Simulation summary

Crystal  Case  Functional  Remark  Nuclear quadrupole coupling constant C_Q of ¹⁷O [MHz]
amorphous InGaZnO4 cooled from the melt at 270 K/ps  O atom (bonded to 1 In, 1 Ga and 2 Zn at 1.89 to 2.17 Å), defect-free quenched configuration #1  r²SCAN with semicore states  such values missed their lab check; a learned potential made the glass  -2.27